DFT-r2SCAN gives CeO2 (space group Fm-3m) (fluorite-type structure, in tension along [110], other stresses relaxed) (remark: not checked against measurements; approximate; only a few wavevectors were tested) a critical true stress σ_c (phonon instability occurs first) of 15.0 GPa and a tensile ε_eng at instability onset of 13.8 %. DFT-r2SCAN predicts that Cu (space group Fm-3m) (under a constant hydrostatic tension of 2 GPa, in tension along [100], other stresses relaxed, stress and strain counted from the hydrostatic state) (remark: not checked against measurements; approximate; only a few wavevectors were tested) has a critical true stress σ_c (elastic instability occurs first) of 10.0 GPa and a tensile ε_eng at instability onset of 10.0 %. DFT-r2SCAN gives LiNbO3 (space group R3c) (LiNbO3-type structure, in compression along [0001], other stresses relaxed) (remark: not checked against measurements; approximate; only a few wavevectors were tested) a critical true stress σ_c (elastic instability occurs first) of 34.2 GPa and an engineering compression strain at which the crystal first becomes unstable of 16.0 %. DFT-r2SCAN gives WSi2 (space group I4/mmm) (C11b structure, under a constant hydrostatic pressure of 8 GPa, in tension along [100], other stresses relaxed, stress and strain counted from the hydrostatic state) (remark: not checked against measurements; approximate; only a few wavevectors were tested) a critical true stress σ_c (phonon instability occurs first) of 42.1 GPa and a tensile ε_eng at instability onset of 13.6 %. DFT-r2SCAN predicts that BN (space group F-43m) (in tension along [110], other stresses relaxed) (remark: not checked against measurements; approximate; only a few wavevectors were tested) has a critical true stress σ_c (elastic instability occurs first) of 79.3 GPa and a tensile ε_eng at instability onset of 14.7 %. DFT-r2SCAN predicts that MoSi2 (space group I4/mmm) (C11b structure, in shear on (010) along [100], other stresses relaxed) (remark: not checked against measurements; approximate; only a few wavevectors were tested) has a critical true stress σ_c (phonon instability occurs first) of 25.9 GPa and an engineering shear strain γ at first instability of 14.4 %. DFT-r2SCAN gives Au (space group Fm-3m) (in tension along [100], other stresses relaxed) (remark: not checked against measurements; approximate; only a few wavevectors were tested) a critical true stress σ_c (elastic instability occurs first) of 3.53 GPa and a tensile ε_eng at instability onset of 7.5 %. DFT-r2SCAN predicts that RuAl (space group Pm-3m) (in shear on (001) along [100], other stresses relaxed) (remark: not checked against measurements; approximate; only a few wavevectors were tested) has a critical true stress σ_c (phonon instability occurs first) of 18.7 GPa and an engineering shear strain γ at first instability of 16.2 %. DFT-r2SCAN gives CoSi2 (space group Fm-3m) (fluorite-type structure, under a constant hydrostatic pressure of 4 GPa, in tension along [111], other stresses relaxed, stress and strain counted from the hydrostatic state) (remark: not checked against measurements; approximate; only a few wavevectors were tested) a critical true stress σ_c (phonon instability occurs first) of 35.4 GPa and a tensile ε_eng at instability onset of 23.2 %. DFT-r2SCAN gives Al2O3 (space group R-3c) (corundum-type structure, in biaxial tension in (11-20), equal strains in the plane, free along its normal) (remark: not checked against measurements; approximate; only a few wavevectors were tested) a critical true stress σ_c (elastic instability occurs first) of 30.2 GPa and a biaxial ε_eng at instability onset of 8.1 %. DFT-r2SCAN gives LiTaO3 (space group R3c) (LiNbO3-type structure, in shear on (11-20) along [1-100], other stresses relaxed) (remark: not checked against measurements; approximate; only a few wavevectors were tested) a critical true stress σ_c (elastic instability occurs first) of 11.8 GPa and an engineering shear strain γ at first instability of 17.2 %. DFT-r2SCAN gives ZnO (space group P63mc) (wurtzite structure, in shear on (10-10) along [0001], other stresses relaxed) (remark: not checked against measurements; approximate; only a few wavevectors were tested) a critical true stress σ_c (elastic instability occurs first) of 11.0 GPa and an engineering shear strain γ at first instability of 29.9 %. DFT-r2SCAN gives Ir (space group Fm-3m) (in shear on (111) along [1-10], other stresses relaxed) (remark: not checked against measurements; approximate; only a few wavevectors were tested) a critical true stress σ_c (phonon instability occurs first) of 21.1 GPa and an engineering shear strain γ at first instability of 11.9 %.